Calculated properties

[HSE06] V_O + S near the interface of a-HfO2 on a-InGaZnO4, 0.8 Å into the a-InGaZnO4 from interface 1 (remark: one site in one model; shallow levels aren't counted; the passivant doesn't stay bonded at the defect; includes a wider rearrangement of the stack; a more oxidized form may be more stable): stable charge state at the a-InGaZnO4 VBM = 6 e